Calculated properties

SnSi₃C₂Ge₂ [Pmm2]
functional: LDA
remark: doubtful: it includes the strain energy of another functional's geometry
heat of formation: 0.4 eV per atom

Ga₂AsBi [P3m1], +2% [1-100] uniaxial strain, lateral dimensions fixed
functional: SevenNet-0 (machine-learned potential)
energy relative to the unstrained structure: 1.896 meV/atom
σ (uniaxial, tension positive): 1.069 GPa

rhenium telluride ReTe₂ [Pa-3]
functional: PBEsol
remark: doubtful
DOS within ~0.4 eV of EF: 0.990 states/eV per atom

HfSSe [P3m1], -1% axial strain in the [11-20] direction
functional: GW (G0W0 from PBE)
theoretical bandgap: 1.2 eV

scandium bismuth iron oxide Sc₂BiFeO₆ [Cm], -1% biaxial strain parallel to (001)
functional: PBEsol
largest Sc–ligand distance in the first coordination shell: 2.093 Å
relative change in the (001) interplanar spacing: 0.615 %

Ru-Pt compound RuPt [P-6m2], external pressure of 6 GPa
functional: r2SCAN
DOS within ~0.2 eV of EF: 1.302 states/eV per atom
Fermi-surface average of vF: 3.747 10⁵ m/s

tin hafnium sulfide SnHfS₄ [P3m1]
functional: PET-OMat-S+D3(BJ) (machine-learned potential)
heat of formation: -1.1 eV per atom

SnCd₂GeO₆ [R3], +1% biaxial strain in (0001), no Poisson relaxation
functional: PBE+D3+SOC
electron effective mass m*: 0.12 mₑ

cobalt nickel telluride CoNiTe₂ [P-3m1]
functional: PBE
remark: without LO-TO splitting
highest optical phonon frequency at Γ: 206 1/cm

FeB-type PtY, +2.4% axial strain in the [001] direction
functional: r2SCAN
DOS within ~0.2 eV of EF: 0.597 states/eV per atom
energy relative to the unstrained structure: 3.377 meV/atom
σ (uniaxial, tension positive): 1.954 GPa

HgZnS2 [P2], +2.4% uniaxial strain along [001], other dimensions held
functional: PBEsol
⟨dNN⟩: 2.392 Å
min. S–1NN distance: 2.298 Å
largest S–ligand distance in the first coordination shell: 2.637 Å

Co-Ni-Sn compound CoNiSn₄ [P4/mmm]
functional: RPBE
bulk modulus K: 93 GPa

lithium gold rhenium oxide LiAuRe₂O₈ [I-4]
functional: MACE-MPA-0+D3(BJ) (machine-learned potential)
heat of formation: -1.5 eV per atom

Al₂Co₆NbHfTa₂ [P3m1]
functional: r2SCAN
DOS within ~0.4 eV of EF: 1.092 states/eV per atom

zirconium tin selenide ZrSnSe₄ [P2/m], +1.5% biaxial strain parallel to (100)
functional: PBE+D3(BJ)
V/N: 26 Å^3/atom

Cd2V2O7 [C2/m], -3.6% biaxial strain in the (001) plane
functional: PBEsol
theoretical direct band gap: 2.246 eV